Crystal; System; Functional; Minimum C–Mo separation [Å]; QTAIM (Bader) atomic charge of the C solute [e]; Atomic volume of the C solute (Voronoi) [Å3]
interstitial C at the asymmetric 48.9° grain boundary (1 -4 0)/(-10 -2 7) (Σ51) in bcc Mo; site ranked 77 of 123 from the most stable by a learned potential, 0.81 solute atoms per nm²; DFT-r2SCAN; 1.98; -1.41; 11.7